Calculated properties

Formula; Symmetry; Functional; Result
PbZn31Te32; Pm; r2SCAN+rVV10; magnetic moment 0.00 μB/atom
AgCu2TaSe4; Pma2; HSE06; calculated band gap 2.38 eV